Calculated properties

| crystal | space group | case | functional | remark | WF [eV] |
|---|---|---|---|---|---|
| Co4Ni5 | I4/mmm | (100) surface, 11.0 Å film | DFT (LDA) | - | 4.55 |
| LaPtAs | I4<sub>1</sub>md, no. 109 | (110) surface plane, 4.5 Å film | hybrid DFT (HSE06) | - | 3.51 |
| BaRu<sub>2</sub>Ge<sub>2</sub> | Fddd, no. 70 | (100) surface plane, 9.5 Å film | DFT (r2SCAN) | - | 3.77 |
| Ag<sub>4</sub>In | R-3m, no. 166 | (10-11) surface plane, 7.7 Å film | r2SCAN+D3(BJ) | - | 4.02 |
| Nb<sub>8</sub>Ru | - | (101)-oriented film, about 9 Å thick ({310} on the underlying cubic axes) | hybrid DFT (HSE06) | doubtful: this k-mesh is coarse for a metal | 3.55 |
| AuAsTe | Pnma | (110) surface, 8.5 Å film | DFT (PBEsol) | - | 4.96 |
| Hf4RuRh3 | I4/mmm | (100) surface, 11.3 Å film | DFT (LDA) | - | 4.00 |
| Au<sub>2</sub>Cu<sub>13</sub> | P-1, no. 2 | (001) surface plane, 11.0 Å film | AM05 | - | 4.47 |
| Zr2MoSi6 | C222 | (001) surface, 13.4 Å film | hybrid DFT (HSE06) | - | 3.35 |
| Ni<sub>3</sub>Sn<sub>2</sub>Sb | Cmcm, no. 63 | (100) surface plane, 17.7 Å film | EV93 | - | 3.99 |
| TaPtSe<sub>5</sub> | Cmcm, no. 63 | 2D sheet, 2 layers | DFT (LDA) | - | 5.59 |
| In<sub>5</sub>P<sub>3</sub>As<sub>2</sub> | R-3m, no. 166 | (11-20) surface plane, 3.9 Å film | DFT (LDA) | - | 4.88 |
| HfSi<sub>2</sub> | - | (0001)-oriented film, about 11 Å thick | DFT (r2SCAN) | - | 3.50 |
| Cs2AgF4 | I4/mmm | (001) surface, 14.4 Å film | DFT (LDA) | - | 4.29 |
| HfNiP | Pnma, no. 62 | (010) surface plane, 5.5 Å film | TM | - | 4.15 |
| MgZnGa | C2/m | (100) surface, 11.3 Å film | DFT (r2SCAN) | - | 3.81 |
| ZrMoGe | Pnma | (010) surface, 5.3 Å film | DFT (r2SCAN) | - | 3.96 |
| InSbTe<sub>2</sub> | P2<sub>1</sub>/m, no. 11 | 2D sheet, 2 layers | DFT (LDA) | - | 4.34 |
| Ti<sub>2</sub>VSi<sub>3</sub> | Amm2, no. 38 | (010) surface plane, 5.6 Å film | DFT (LDA) | - | 4.74 |
| FePd<sub>2</sub>Ni<sub>6</sub> | C2/m, no. 12 | (100) surface plane, 10.2 Å film | rev-vdW-DF2 | - | 4.82 |
| LaInAl | P-6m2 | (11-20) surface, 11.9 Å film | vdW-DF3-opt1 | - | 4.01 |
| CaZn2Al2 | - | (100) film, about 8 Å thick | DFT (r2SCAN) | doubtful | 3.97 |
| TiNb | - | (110)-oriented film, about 14 Å thick, with Ta for the outermost Nb | DFT (PBEsol) | - | 4.64 |
| LiZrRhPb | F-43m, no. 216 | (110) surface plane, 11.5 Å film | DFT (r2SCAN) | - | 3.15 |